Computed values

At the rev-vdW-DF2 level, Co₂FeBe in Fm3̄m shows a net magnetic moment of 1.1 μB/atom.
According to DFT-LDA, AlMn₃ in Fm3̄m (remark: not the ground state; doubtful: the run may have ended in a false, metastable or unconverged electronic or spin state) has a net magnetic moment of 0.5 μB/atom.
According to DFT (PBEsol), a (010)-oriented slab of NiFeB₂ (about 7 Å thick (on the ordered crystal's own axes)) has a net magnetic moment of 0.3 μB/atom.
At the DFT (PBE) level, a (100) slab of HgMn₂S₃ in Imm2 (8.1 Å film) shows a net magnetic moment of 1.7 μB/atom.
According to DFT (PBEsol), the (110) surface of L10 FeNi in P4/mmm (8.7 Å film) has a net magnetic moment of 1.7 μB/atom.
According to DFT (PBE), a (110)-oriented slab of triiron aluminide (about 8 Å thick, with Ru for the outermost Fe) has a net magnetic moment of 0.9 μB/atom.
According to r2SCAN meta-GGA, a (001)-oriented slab of titanium monoselenide (about 9 Å thick, with B for the outermost Se) has a net magnetic moment of 0.1 μB/atom.
According to HSE06 hybrid DFT, a (112̄0) slab of ZnMnS₂ in P3m1 (7.7 Å film) (remark: not the ground state) has a net magnetic moment of 1.2 μB/atom.